TaNbN (Cm) (+1.6% uniaxial strain along [100]) was studied in r2SCAN, where its theoretical E_gap equals 0.00 eV.
Within PBE, InAlO3 (I4/mcm) is found to have a formation energy per atom of -2.06 eV/atom.
AgSn₂ (Fm3̄m) was studied in r2SCAN, where its volume per atom equals 25.5 A^3/atom.
Zn₄S₃O (Cm) was studied in PBE, where its directional harmonic mean hole mass ⟨1/m_h*⟩⁻¹ equals 0.400 m_e.
Within PBE, Ga3P2N (Cc) (-0.8% uniaxial strain along [010]) is found to have a maximum first-shell bond length around phosphorus of 2.411 angstrom and an average lateral strain of 0.193 %.
Sc₂GaAlN₄ (R3m) (at 9 GPa) was studied in PBEsol, where its theoretical E_gap equals 0.63 eV.
Within PBEsol, In₂GaAs₃ (P3m1) (+4.5% biaxial strain in the (0001) plane) (remark: without LO-TO splitting) is found to have an ω_max(Γ) of 239 cm^-1.
Within LDA, WReS₂Se₂ (P6̄m2) is found to have a DOS near E_F (about ±0.2 eV) of 0.508 states/eV per atom and a maximum local spin moment of 0.000 μ_B.
Nb₅Al₂C₃ (R3̄m) was studied in PBEsol, where its density ρ equals 6.748 g/cm3, its average nearest-neighbour interatomic distance equals 2.309 angstrom, its a equals 3.093 angstrom, its unit cell dimension c equals 49.39 angstrom and its mean first-shell distance ⟨R⟩ for the Nb site equals 2.183 angstrom.
Within r2SCAN, RuCoAl₂ (P4/mmm) (-1.6% biaxial strain in the (001) plane) is found to have a frequency of the lowest Γ-point optical mode (negative values denote imaginary frequencies) of 193.6 cm^-1.
Within PBE+D3(BJ), SnPt₂Se₆ (P3̄m1) (on the lattice of SnPt2S6) is found to have an average nearest-neighbour interatomic distance of 2.540 angstrom and an average distance from the Se site to its 3 nearest neighbors of 2.542 angstrom.
Sc₆InN₇ (R3̄m) was studied in MACE-MPA-0 (machine-learned potential) (remark: without LO-TO splitting), where its ω_max(Γ) equals 623 cm^-1.